Simulation summary

formula & symmetry & system & experiment & theory & remark & result \\
\hline
Ca$_{2}$AgGaN (001) surface & #11 & 14.7 Å thick layer & - & HSE12s & - & computed E$_{g}$ 0.00 eV \\
Zr$_{2}$Ti$_{2}$C$_{3}$ (001) surface & #12 & 10.5 Å thick layer & - & r2SCAN meta-GGA & - & mean nearest-neighbor separation 2.134 Å; film thickness t from the outermost nuclear positions 8.800 Å; shortest interatomic distance 2.027 Å \\
TiV$_{2}$ (110) surface & #139 & 8.6 Å thick layer & - & r2SCAN meta-GGA & - & mean nearest-neighbor separation 2.446 Å; film thickness t from the outermost nuclear positions 6.379 Å; shortest interatomic distance 2.347 Å \\
W$_{2}$Si & #140 & - & - & r2SCAN meta-GGA & - & density of states N(E) averaged over approximately E$_{F}$ ± 0.4 eV 0.547 states/eV per atom \\
CoFe & Pm-3m & (110) surface, 4.0 Å film & bulk CoFe (phase not stated): band gap = 0 eV (metallic, no gap) & HSE06 hybrid DFT & - & computed E$_{g}$ 0.00 eV \\
LaFeSi$_{2}$ (100) surface & #63 & 6.2 Å thick layer & - & r2SCAN meta-GGA & - & density of states N(E) averaged over approximately E$_{F}$ ± 0.2 eV 0.470 states/eV per atom; degree of spin polarisation around E$_{F}$ -5.35 %; maximum local spin moment 2.529 Bohr magnetons \\
In2Ti2O7 & C2/m & S substituting for O (2-fold site), 1 in 21 & - & vdW-DF & - & computed max. energy gap near E$_{F}$ 2.414 eV; computed HOMO-LUMO energy gap ΔE$_{HL}$ 2.414 eV \\
Na$_{2}$TiF$_{6}$ & #162 & neutral sodium monovacancy, relative to the pure elements, supercell of 27 atoms & - & optB86b-vdW & doubtful: it includes the strain energy of another functional's geometry & formation energy E$_{f}$ 6.65 eV \\
Sc$_{3}$ZnO & #221 & neutral argon at an interstitial site, relative to the pure elements, supercell of 40 atoms & - & HSE06 hybrid DFT & doubtful: it includes the strain energy of another functional's geometry & formation energy E$_{f}$ 7.10 eV \\
Ag$_{7}$Al & #139 & - & - & DFT (PBEsol) & - & lowest Γ-point phonon frequency excluding acoustic modes (imaginary reported as negative) 79.26 cm-1 \\
Pb$_{2}$STe (11$\bar{2}$0) surface & #160 & 12.8 Å thick layer & - & r2SCAN meta-GGA & - & computed smallest direct gap 1.504 eV \\
HfSiC$_{2}$ (010) surface & #26 & 18.6 Å thick layer & - & DFT (PBEsol) & - & surface energy per unit area 2.11 J/m^2 \\
Hf$_{3}$In$_{5}$ & #65 & - & - & DFT (PBEsol) & - & density of states N(E) averaged over approximately E$_{F}$ ± 0.4 eV 0.527 states/eV per atom; arithmetic mean of the Voigt and Reuss shear moduli 50.27 GPa; VRH Young's modulus 128.5 GPa; highest phonon frequency at q = 0 for the cell used in the calculation 168.5 cm-1; Voigt-Reuss-Hill Poisson ratio ν$_{VRH}$ 0.278; polycrystalline longitudinal sound velocity 3.879 km s⁻¹ \\
W$_{4}$Mo$_{3}$C$_{7}$ & #187 & hafnium incorporated on the tungsten sublattice (site 2 of 2), dopant: Hf, 8.33% & - & r2SCAN meta-GGA & - & density of states N(E) averaged over approximately E$_{F}$ ± 0.4 eV 0.229 states/eV per atom \\
Cd$_{2}$SnSiP$_{4}$ & #40 & - & - & DFT (PBEsol) & - & atomic volume 23.0 A^3/atom \\
HfTaS2Se2 & P-3m1, No. 164 & - & - & rVV10 & - & density of states N(E) averaged over approximately E$_{F}$ ± 0.4 eV 0.354 states/eV per atom \\
Pd$_{8}$AuSn$_{6}$ (11$\bar{2}$0) surface & #148 & 7.8 Å thick layer & - & HSE12s & - & vacuum work function 4.45 eV \\
CdSn$_{4}$Te$_{5}$ & #87 & - & - & SOGGA & - & atomic volume 29.6 A^3/atom \\
Zn$_{2}$GaPN$_{4}$ & #31 & - & - & DFT (PBEsol) & - & CBM effective mass 0.29 m0 \\
Rb$_{3}$K$_{2}$LiBi$_{2}$ & #166 & - & - & MACE-MPA-0 (machine-learned potential) & - & atomic volume 42.1 A^3/atom \\
LaAgOSe (100) surface & #129 & 6.1 Å thick layer & - & HSE06 hybrid DFT & - & computed E$_{g}$ 1.43 eV \\
CaY2Te3 & Immm & (010) surface, 12.2 Å film & - & PET-MAD-S 1.6 (machine-learned potential) & - & surface energy per unit area 0.31 J/m^2 \\
CaMo2O4 & Cmcm & neutral Mo vacancy, 42-atom cell & - & DFT (PBEsol) & - & density of states N(E) averaged over approximately E$_{F}$ ± 0.4 eV 0.369 states/eV per atom \\
Ti$_{2}$CSb (10$\bar{1}$0) surface & #194 & 5.6 Å thick layer & - & r2SCAN meta-GGA & - & surface energy per unit area 2.20 J/m^2 \\
In$_{2}$SnO$_{5}$ & #63 & - & - & DFT (PBEsol) & - & lowest Γ-point phonon frequency excluding acoustic modes (imaginary reported as negative) 84.17 cm-1 \\
MoRu$_{2}$Ni (100) surface & #44 & 6.8 Å thick layer & - & HSE06 hybrid DFT & - & density of states N(E) averaged over approximately E$_{F}$ ± 0.2 eV 0.862 states/eV per atom \\
WAl4 & Cm & In substituting for Al (site 2 of 7), 1 in 24 & - & DFT (PBEsol) & - & density of states N(E) averaged over approximately E$_{F}$ ± 0.4 eV 0.339 states/eV per atom \\
Ag$_{2}$CuAl$_{2}$ (10$\bar{1}$1) surface & #166 & 7.4 Å thick layer & - & HSE06 hybrid DFT & - & vacuum work function 4.11 eV \\
Ga$_{6}$P$_{5}$As (10$\bar{1}$0) surface & #157 & 17.4 Å thick layer & - & HSE06 hybrid DFT & - & ionization potential 5.62 eV \\
TlHSnF$_{6}$ & #1 & neutral thallium monovacancy, relative to the pure elements, supercell of 36 atoms & - & DFT-LDA & doubtful: it includes the strain energy of another functional's geometry & formation energy E$_{f}$ 3.98 eV \\
ZnBi2F12 & - & neutral Bi vacancy in a sheet, 30-atom cell, from the pure elements & - & BEEF-vdW & doubtful: it includes the strain energy of another functional's geometry & formation energy E$_{f}$ 12.41 eV \\
TlAuI$_{6}$ (010) surface & #12 & 11.2 Å thick layer & - & r2SCAN meta-GGA & - & mean nearest-neighbor separation 2.826 Å; film thickness t from the outermost nuclear positions 9.519 Å; shortest interatomic distance 2.568 Å \\